{"formula": "wurtzite aluminum nitride", "case": "substitutional Be impurity at the Al site, charge -1, atom: Al with 4 N at 1.86 to 1.93 Å, 3.0 Å from the defect", "xc": "r²SCAN", "ground-state q_Bader(Al) [e]": 2.40, "defect-induced change in the Bader charge on aluminum [e]": 0.00}
{"formula": "tetragonal CuAl2 (copper dialuminide)", "sg": "I4/mcm", "case": "cleavage along the (100) plane, in the C16 form", "xc": "r²SCAN", "remark": "this method missed its lab check; leaves out plastic flow and lattice trapping", "ideally brittle (Griffith) mode I toughness, minimised over crack front orientation [MPa m^0.5]": 0.65, "Griffith fracture toughness K_Ic (max. over crack front orientations) [MPa m^0.5]": 0.72}
{"formula": "zinc-blende gallium(III) arsenide", "case": "Ga antisite on the As site paired with a substitutional N impurity at the As site, charge -2, Cs symmetry, local vibrational mode: the highest of 3", "xc": "r²SCAN", "harmonic ¹⁴N → ¹⁵N isotope shift for the defect N atom [cm^-1]": -15.2}
{"formula": "amorphous oxide with a metal composition of In:Ga:Zn = 1:3:6", "case": "O atom (bonded to 2 Ga and 1 Zn; 1.87 Å from the defect) at an O vacancy holding two H (charge +2; as one H on metal and a hydroxyl; the missing O was bonded to 1 Ga and 3 Zn; nearest metals Ga at 1.6 Å, Zn at 2.1 Å, Zn at 2.1 Å, Zn at 2.6 Å and In at 3.4 Å)", "xc": "HSE06 on r2SCAN geometries", "remark": "such values missed their lab check; a learned potential made the glass", "nuclear quadrupole coupling constant C_Q of ¹⁷O [MHz]": 3.78}
{"formula": "one N guest atom on suspended monolayer graphene with a six-vacancy pore (one ring)", "case": "where the atom lands", "xc": "r2SCAN+rVV10", "out-of-plane distance from the sheet's midplane [angstrom]": 0.01, "Bader charge q on the N atom [e]": -0.97, "local magnetic moment of N (PAW sphere) [μB]": 0.00, "shortest distance between the guest N and the C atoms of the sheet [angstrom]": 1.41, "max. atomic displacement (sheet) [angstrom]": 0.33, "total m_spin [μB]": 0.00}
{"formula": "hexagonal Pd2Si (palladium silicide)", "sg": "P-62m", "case": "Fe2P prototype, [10-10] tensile loading, all other stresses zero", "xc": "PBEsol", "true stress at 1% tensile strain [GPa]": 1.15, "true stress at 2.5% tensile strain [GPa]": 2.83}
{"formula": "cubic RhAl (rhodium aluminide)", "sg": "Pm-3m", "case": "substitutional Mg impurity at the Rh site, chemical-potential range limited by precipitation of the pure elements or by vacancies forming spontaneously, without other compounds as competing phases", "xc": "r²SCAN", "remark": "not checked against measurements", "defect formation energy of dissolved Mg, Rh-rich chemical potentials, bulk Mg reference [eV]": 2.70, "defect formation energy of dissolved Mg, Al-rich chemical potentials, bulk Mg reference [eV]": 0.91}
{"formula": "alpha-cristobalite SiO2 (101) surface carrying 4.9 × 10¹⁴ single silanols/cm²", "case": "band of the bend of OH bonded to Si (mixed with the Si-O stretch of OH bonded to Si; motion of the slab's own bonds; 2 modes per cell) at the reacting site before the step O-H* + Mo(NtBu)2(NMe2)2 → O-Mo(NtBu)2(NMe2)* + HNMe2, computational cell 1.6 nm² in area", "xc": "r2SCAN+rVV10", "remark": "not checked against measurements", "absolute IR intensity A per cell (E-field perpendicular to the surface) [km/mol]": 2.3}
{"formula": "OH on S's site in free-standing monolayer PdS2 (pentagonal)", "xc": "HSE06", "remark": "a hybrid suits the metal reservoir poorly; a lower bound, as the guest's own compounds aren't counted; not checked against measurements", "neutral-defect formation energy (sulfur-rich, O from gaseous O2, H from gaseous H2) [eV]": -0.03, "neutral-defect formation energy (palladium-rich, O from gaseous O2, H from gaseous H2) [eV]": -0.67}
{"formula": "surface reaction SiH3SiH2SiH2_ads → SiH3SiH2_ads + SiH2_ads at the Co/Si-terminated (110) surface of CoSi2", "xc": "RPBE//rev-vdW-DF2", "remark": "not checked against measurements; a bond is so stretched that an adsorbate may be little more than its pieces", "reaction energy for separately adsorbed reactants and products [eV]": -0.50}
{"formula": "the gas-phase ion-pair formation e⁻ + Rh(CO)(NH3) → Rh(NH3)⁻ (as loosely held pieces) + CO⁺ + e⁻", "xc": "PBE0-D3(BJ)//ωB97X-D3(BJ)", "remark": "not checked against measurements", "thermochemical threshold E_th(0 K) [eV]": 16.34}
{"formula": "H2 adsorbed on the N(CH3)2-precovered Al-terminated RuAl(100) surface (3.7 N(CH3)2/nm²)", "case": "slab area 1.07 × 10⁻¹⁴ cm² per cell", "xc": "rev-vdW-DF2", "remark": "the layer rearranges into a lower form than its reference", "q_ads (Bader) [e]": -0.01, "change in work function due to adsorption [eV]": -0.01, "top harmonic vibrational frequency of the adsorbed species [cm^-1]": 4278}
{"formula": "additional copper atom in the amorphous Ta39Al14N47 matrix", "case": "geometry-optimized from the largest cavities, site average", "xc": "r²SCAN", "remark": "this method missed its lab check; a learned potential made the glass; an estimate, as the glass settled further at some sites; single hops understate the barrier to diffusion", "E_sol(TS) of the lowest-barrier hop, ref. bulk Cu [eV]": 2.63}
{"formula": "(100) surface of silicon, initially bare with p(2×2) buckled dimers, after addition of 10.2 chlorine atoms per square nanometer", "case": "one impact of a neutral 50 eV Ar atom, θ_i = 0°, aim point 0.1 Å off the centre of the largest gap between the top atoms, impact parameters 0.29 Å to Cl (1.1 Å below the top) and 0.60 Å to Si (3.0 Å below the top), T = 0 K, at the instant of maximum force on the projectile", "xc": "RPBE on r2SCAN geometries", "remark": "not checked against measurements; one trajectory, not a mean", "relative potential energy (reference: substrate at rest, projectile far from the surface) [eV]": 25.46}
{"formula": "H_i defect in amorphous In-Sn-Zn oxide, cation ratio In:Sn:Zn = 1:1:1", "xc": "HSE06", "remark": "a learned potential made the glass; not checked against measurements", "standard deviation among sites of the lowest single-hop oxygen-to-oxygen proton hopping barrier, charge state +1 [eV]": 0.27}
{"formula": "hexagonal V2AlC (vanadium aluminum carbide)", "sg": "P6_3/mmc", "case": "cleavage along the (0001) plane, MAX phase, V/Al cleavage between layers spaced 2.15 Å apart", "xc": "r²SCAN", "remark": "r2SCAN probably overstates the clean faces' magnetism", "traction at a rigid opening displacement of 1.05 Å [GPa]": 28.3, "traction at a rigid opening displacement of 1.4 Å [GPa]": 20.7, "traction at a rigid opening displacement of 1.9 Å [GPa]": 12.0, "traction at a rigid opening displacement of 2.6 Å [GPa]": 3.39, "traction at a rigid opening displacement of 3.6 Å [GPa]": 0.79}
{"formula": "bixbyite indium sesquioxide", "sg": "Ia-3", "case": "substitutional Zn impurity at the In site paired with an In vacancy defect, 6-fold O-coordinated In site (mean distance 2.18 Å) and 6-fold O-coordinated In site (mean distance 2.19 Å), total magnetic moment 4 μB for q = +2 and 3 μB for q = +1", "xc": "DD-r2SCAN + one-dimensional multiphonon theory with HSE06 coupling", "remark": "the same atoms are lower as another defect; the spin is unsure; the host also self-traps holes; other routes probably dominate; the repulsion is overstated; such values missed their lab check badly, and real capture can be far faster", "direct non-radiative multiphonon capture cross-section for holes at room temperature, defect initially in charge state +1 [cm²]": 3e-21}
{"formula": "a-In-Zn-O (cation ratio In:Zn = 1:5)", "case": "O atom (of a hydroxyl; neighbours Zn at 2.06 Å (which has 4 O), Zn at 2.07 Å (4 O), Zn at 2.09 Å (4 O); H at 0.970 Å; 0.97 Å from the defect) at interstitial H (charge +1; as a hydroxyl; nearest metals Zn at 2.4 Å, Zn at 2.5 Å, Zn at 2.5 Å, Zn at 2.6 Å and Zn at 2.7 Å)", "xc": "r2SCAN with half a core hole", "remark": "such values missed their lab check; a learned potential made the glass; includes a lasting rearrangement of the glass", "defect-induced shift of the same atom's O K-edge onset [eV]": 1.60, "shift in the center of gravity of the O K-edge absorption relative to the same atom without the defect [eV]": 1.26}
{"formula": "alpha-aluminium oxide", "case": "substitutional C impurity at the O site paired with a substitutional C impurity at the O site, charge 0, spin 1, about C1 symmetry, nucleus: Al with 5 O at 1.87 to 2.02 Å and 1 C at 1.97 Å, 2.78 Å from the atom with the most spin", "xc": "r2SCAN on HSE06 geometries", "remark": "the isotropic part lacks core polarization", "a_iso(²⁷Al) [MHz]": 90.6, "axial part b of the aluminum-27 hyperfine interaction (A∥ = A_iso + 2b) [MHz]": 5.61}
{"formula": "amorphous Si40O70 (SiOₓ, x = 1.75)", "case": "reaction Si-Si + HCl → Si-Cl + H-Si of one molecule with one Si-Si bond, minimum from a search over such bonds", "xc": "rev-vdW-DF2 on r2SCAN+rVV10 geometries", "remark": "the same calculation in r2SCAN+rVV10 missed its lab check on reaction energies; the glass is a bond-switching model", "energy of reaction from the separated gas molecule and glass, negative when energetically favored [eV]": -0.72}
{"formula": "amorphous oxide with a metal composition of In:Ga:Zn = 3:1:1", "case": "Zn atom (neighbours O at 2.04, 2.05, 2.05 and 2.27 Å; H at 1.92 Å; nearest metal In at 3.13 Å; 1.92 Å from the defect) at interstitial H (charge -1; as H on metal; nearest metals Zn at 1.9 Å, In at 1.9 Å, In at 2.1 Å, In at 3.1 Å and In at 3.2 Å)", "xc": "HSE06 on r2SCAN geometries", "remark": "such values missed their lab check; a learned potential made the glass; usually not the lowest form at this charge; includes a lasting rearrangement of the glass", "⁶⁷Zn quadrupole coupling constant (C_Q) [MHz]": 19.9, "EFG tensor asymmetry": 0.68}
{"formula": "β-PbF2 (111) facet", "case": "reaction PbCl* + F* + HCl(g) → PbCl2* + HF(g) at a top Pb atom (originally bonded to 7 F), periodic surface cell, 1.35 nm² in area", "xc": "ωB97M-V//r2SCAN+rVV10", "remark": "not checked against measurements; may include a rearrangement of the surface", "reaction energy for uptake of the ligand [eV]": -0.31}
{"formula": "TiSi2O6 (amorphous)", "case": "reaction Ti-O + NH3 → Ti-NH2 + H-O of one molecule with one Ti-O bond, one representative site: d(Ti–O) = 1.79 Å, ∠Ti–O–Si = 129°, attacked Ti neighbors 4 O, leaving O neighbors 1 Si + 1 Ti", "xc": "r2SCAN+rVV10", "remark": "barely checked against measurements; a learned potential made the glass; probably about 0.2 eV too low, to judge by coupled cluster on molecules; the search is unsure in glasses with a metal; the attacked bond doesn't fully break", "energy of the transition state with respect to the separated reactants (free molecule and glass) [eV]": 1.01}
{"formula": "a Si dangling bond (backed by two O and one Si) with added NH2 near the interface of SiO2 on Si0.75Ge0.25(110) strained to Si", "case": "1.4 Å into the amorphous SiO2 from interface 1", "xc": "HSE06", "remark": "one site in one model; the site was built around H, so may be tight; a lower structure may be missing; not checked against measurements", "E_B vs. free NH2 radical, positive if bound, constant charge 0 [eV]": 4.32, "ΔE_b (positive if bound) relative to a free NH2 radical for E_F = E_VBM(Si0.75Ge0.25) [eV]": 3.98, "binding energy relative to an isolated NH2 radical (positive if bound), E_F at the middle of the Si0.75Ge0.25 gap [eV]": 4.32, "binding energy (positive if bound) relative to a free NH2 radical, Fermi level at the CBM of Si0.75Ge0.25 [eV]": 4.32}